Computed values

Within rev-vdW-DF2, an interstitial S atom beneath the W(100) surface (areal sulfur concentration 1.2 nm⁻², lowest-energy configuration with the atom 2.15–4.3 Å below the surface) (remark: a host atom moved far off its site) is found to have a largest host-lattice atomic displacement u_max of 1.46 Å and a host-lattice strain energy of 3.78 eV.